Computed values

Calculations on an O atom (bonded to 1 In, 1 Ga and 2 Zn; 2.71 Å from the defect) at an O vacancy (charge 0; the missing O was bonded to 1 In, 1 Ga and 1 Zn; nearest metals Zn at 1.4 Å, Ga at 1.7 Å, In at 1.9 Å, Zn at 2.8 Å and Zn at 3.4 Å) in reduced-density amorphous InGaZnO₄ (ρ = 5.53 g cm⁻³) with HSE06 on r2SCAN geometries (remark: such values missed their lab check; a learned potential made the glass) yield a quadrupole coupling C_Q of ¹⁷O of -3.11 MHz.